niobium tungsten molybdenum boride (NbW₂MoB₄) (Amm2), (001) slab by DFT-r2SCAN → surface formation energy 2.8 J m⁻²
CaCu intermetallic (Cmcm), (010) slab by DFT-r2SCAN → surface formation energy 0.5 J m⁻²
thorium rhodium arsenide (ThRh₃As₂) (C2/m), (001) slab by DFT-r2SCAN → surface formation energy 1.5 J m⁻²
USn2 (Cmmm), (151) surface by DFT-r2SCAN → surface formation energy 1.0 J m⁻²